Formula	Space group	System	Theory	Remark	Result
ordered GeSe0.25S0.75	P-1, no. 2	La atom occupying a Ge lattice site, an ordered alloy, on the 2i site with 3 S neighbours at a mean 2.44 Å, with the pure elements as reservoirs	r2SCAN+rVV10 with HSE06 band edges	not converged with the cell's size; not checked against measurements	formation energy with Fermi level in mid gap -4.46 eV; most stable charge with Fermi level in mid gap 1 e
ordered In0.5Al0.5P	P-4m2, no. 115	Mg interstitial, with the pure elements as reservoirs	hybrid DFT (HSE06)	a lower state may be missing; not checked against measurements	formation energy with Fermi level in mid gap 1.07 eV; most stable charge with Fermi level in mid gap 2 e; formation energy with Fermi level at valence band top (charge +2) -1.20 eV
Ga3AlP4	P-43m	Ta on Ga's site, an ordered alloy, with the pure elements as reservoirs	r2SCAN with HSE06 band edges	not checked against measurements	formation energy with Fermi level in mid gap 2.10 eV; most stable charge with Fermi level in mid gap 0.00 e
Dy2O3	Ia-3, no. 206	K atom occupying a Dy lattice site, on the 8a site with 6 O neighbours at a mean 2.28 Å, with the pure elements as reservoirs	hybrid DFT (HSE06)	the guest's 4f shell is frozen; not checked against measurements	formation energy with Fermi level in mid gap 7.16 eV; most stable charge with Fermi level in mid gap -2 e; formation energy with Fermi level at valence band top (charge 0) 10.71 eV; formation energy with Fermi level at valence band top (charge -1) 11.56 eV; formation energy with Fermi level at valence band top (charge -2) 12.62 eV
CaF2	Fm-3m	interstitial K, with the pure elements as reservoirs	r2SCAN with HSE06 band edges	a lower state may be missing; not checked against measurements	formation energy with Fermi level in mid gap 0.38 eV; most stable charge with Fermi level in mid gap 1 e
Al2SbAs	P-4m2	interstitial Ag, an ordered alloy, with the pure elements as reservoirs	hybrid DFT (HSE06)	a lower state may be missing; not checked against measurements	formation energy with Fermi level in mid gap 1.19 eV; most stable charge with Fermi level in mid gap 1 e; formation energy with Fermi level at valence band top (charge +1) 0.51 eV
cubic CdS	F-43m, no. 216	Sc atom occupying a Cd lattice site, with the pure elements as reservoirs	hybrid DFT (HSE06)	a hybrid suits this metal reservoir poorly; not checked against measurements	formation energy with Fermi level in mid gap -3.23 eV; most stable charge with Fermi level in mid gap 1 e; formation energy with Fermi level at valence band top (charge +1) -4.28 eV